| crystal | space group | case | method | remark | result |
|---|---|---|---|---|---|
| free pair of neutral chlorine and barium atoms | - | best candidate found for the electronic ground state | scalar-relativistic r2SCAN | - | E(HOMO) at a distance of 1.2 Å -2.70 eV; E(HOMO) at a distance of 1.3 Å -2.00 eV; E(HOMO) at a distance of 1.4 Å -1.98 eV; E(HOMO) at a distance of 1.5 Å -2.49 eV; E(HOMO) at a distance of 1.6 Å -2.54 eV; E(HOMO) at a distance of 1.8 Å -2.59 eV |
| gaseous NbMe5 | - | name: pentamethylniobium | ωB97M-V without VV10//ωB97X-D3(BJ) | not checked against measurements | average static electronic dipole polarizability 17.8 Å^3 |
| bare α-Al2O3(0001) | - | etch step *Al + *OH + HF(g) → *Al-F + H2O(g) (HF turning OH into H2O; once the site has reacted with 1 HF), 1.37 nm² cell | ωB97M-V//r2SCAN+rVV10 | not checked against measurements | adsorption energy E_ads prior to reaction, with negative values for exothermic adsorption -0.67 eV; ΔE_rxn (separated reactants → separated products, most favourable site found) -0.15 eV |
| elemental silicon | Fd3̄m | scandium at a substitutional silicon site at the extrinsic stacking fault on the (111) plane, q = -1 | r2SCAN (VASP) | - | net atomic charge of Sc from Bader analysis, site nearest the fault plane 1.4 e; distance from Sc on the site closest to the fault plane to its nearest Si neighbor 2.551 angstrom; off-site shift Δr(Sc) at the site closest to the fault 0.92 angstrom; Q_Bader(Sc), far from the fault 1.5 e; distance from Sc to its nearest Si neighbor in the bulk-like region far from the fault 2.595 angstrom; Sc off-site displacement (far from the fault plane) 0.03 angstrom |
| Pd-doped (101̄2)[12̄10] symmetric tilt GB in hcp Ru | - | substitutional at the most open Ru site, one solute per 0.69 nm² | r²SCAN | this method missed its lab check | solute segregation energy, referenced to a substitutional site in bulk Ru (negative values favour segregation) -0.33 eV |
| alpha-quartz silicon dioxide | - | point defect Zr(Si), charge -1, spin 1/2, about C2 symmetry, nucleus: Si with 4 O at 1.60 to 1.62 Å, 4.96 Å from the atom with the most spin, mean of 2 alike | DD-PBE0 on HSE06 geometries | a lower, rearranged state exists; the isotropic part lacks core polarization | isotropic part of the ²⁹Si hyperfine tensor -3.00 MHz; anisotropic ²⁹Si hyperfine constant b (A∥ = a + 2b) -0.20 MHz |
| free pair of neutral aluminum and zinc atoms | - | lowest potential curve found, separated-atom asymptote set to zero | scalar-relativistic r2SCAN | not checked against measurements | E_int at R = 0.2 Å 7449.4 eV; E_int at R = 0.25 Å 4715.7 eV; E_int at R = 0.3 Å 3081.5 eV; E_int at R = 0.35 Å 2088.3 eV; E_int at R = 0.4 Å 1456.4 eV; E_int at R = 0.45 Å 1043.9 eV |
| amorphous TiO₂ with 4.1 OH/nm² | - | tricarbonyl(trimethylenemethane)ruthenium adsorbed on a full inhibitor layer of acetylacetone (enol) (bound by Hacac + OH* → C5H7O2* + H2O; 2.0 per nm²), surface cell area 1.46 nm² | rev-vdW-DF2//r2SCAN+rVV10 | not checked against measurements; one patch of a glass that a learned potential made | energy of molecular adsorption, with negative values meaning bound -0.70 eV |